{"formula": "wurtzite-type AlN with gallium substituted on 12.5% and lutetium on 12.5% of the cation sites", "case": "stress-free, one quasi-random Al36Ga6Lu6N48 cell", "xc": "r2SCAN+rVV10", "V/N_cation [Å^3]": 22.30, "lattice parameter ratio c/a": 1.590, "u_avg (wurtzite internal parameter)": 0.3833}